Calculations on a film with its surfaces parallel to the (001) planes of TiSi2 (≈7 Å thick, Si → V substitution at the outermost Si sites) with WC yield a net magnetization of 0.22 Bohr magnetons per atom.
With PBE, we obtain for a (11-20) slab of Ni2Pd (P-3m1) (4.0 Å thick film) a net magnetization of 0.65 Bohr magnetons per atom.
With HSE03, we obtain for Co2AlO4 (Fd-3m) a net magnetization of 1.00 Bohr magnetons per atom.
Calculations on In2CoMn (P4/mmm) with PBEsol yield a net magnetization of 1.00 Bohr magnetons per atom.
With PBE, we obtain for NbTaV2O8 (Immm) a net magnetization of 0.33 Bohr magnetons per atom.
Calculations on the (001) surface of CoNi4 (C2/m) (5.2 Å film) with r²SCAN yield a net magnetization of 0.97 Bohr magnetons per atom.
With PBEsol, we obtain for B2 FeCo a net magnetization of 2.26 Bohr magnetons per atom. When it is measured, the saturation moment per atom is 2.5 μB (0 K).
Calculations on RbGdS2 (R-3m) with PBEsol yield a net magnetization of 1.75 Bohr magnetons per atom.
With r²SCAN, we obtain for a film with its surfaces parallel to the (0001) planes of Ni (≈10 Å thick, Ni → Co substitution at the outermost Ni sites) a net magnetization of 1.16 Bohr magnetons per atom.
Calculations on NiCoFe2 (P4/mmm) with PBE yield a net magnetization of 1.98 Bohr magnetons per atom.
Calculations on the (010) surface of Na2MnCl4 (Pbam) (6.0 Å film) with PBE+U yield a net magnetization of 0.71 Bohr magnetons per atom.
With PBE, we obtain for a film with its surfaces parallel to the (110) planes of AlFe (≈8 Å thick, Al → V substitution at the outermost Al sites) (remark: doubtful) a net magnetization of 0.22 Bohr magnetons per atom.